First-principles data

| crystal | symmetry | theory | result |
|---|---|---|---|
| NiPS | Pmn21, orthorhombic | r²SCAN | average partial charge on nickel by Bader partitioning 0.45 e; average partial charge on phosphorus by Bader partitioning 0.21 e; average partial charge on sulfur by Bader partitioning -0.65 e |
| NaH3Se2O6 | P21/c, monoclinic | r²SCAN | average partial charge on sodium by Bader partitioning 0.90 e; average partial charge on hydrogen by Bader partitioning 0.65 e; average partial charge on selenium by Bader partitioning 2.09 e; average partial charge on oxygen by Bader partitioning -1.17 e |
| K2NaTaTe4 | I-42m | r2SCAN+rVV10 | average partial charge on potassium by Bader partitioning 0.80 e; average partial charge on sodium by Bader partitioning 0.85 e; average partial charge on tantalum by Bader partitioning 1.47 e; average partial charge on tellurium by Bader partitioning -0.98 e |
| In3PbCs3Br8 | R-3m, rhombohedral | r2SCAN+rVV10 | average partial charge on cesium by Bader partitioning 0.83 e; average partial charge on lead by Bader partitioning 1.20 e; average partial charge on indium by Bader partitioning 0.73 e; average partial charge on bromine by Bader partitioning -0.74 e |
| Pt4PdCa2Si3 | P-4m2, tetragonal | r²SCAN | average partial charge on calcium by Bader partitioning 1.45 e; average partial charge on palladium by Bader partitioning -0.27 e; average partial charge on platinum by Bader partitioning -1.36 e; average partial charge on silicon by Bader partitioning 0.94 e |
| BiAcO4 | P21/c, monoclinic | r²SCAN | average partial charge on bismuth by Bader partitioning 2.59 e; average partial charge on actinium by Bader partitioning 2.35 e; average partial charge on oxygen by Bader partitioning -1.23 e |
| ZnCo2B | C2/m, monoclinic | r²SCAN | average partial charge on cobalt by Bader partitioning 0.07 e; average partial charge on zinc by Bader partitioning 0.20 e; average partial charge on boron by Bader partitioning -0.33 e |
| MgHfPd2Bi2 | I-42d | r²SCAN | average partial charge on magnesium by Bader partitioning 1.60 e; average partial charge on hafnium by Bader partitioning 1.70 e; average partial charge on palladium by Bader partitioning -1.26 e; average partial charge on bismuth by Bader partitioning -0.40 e |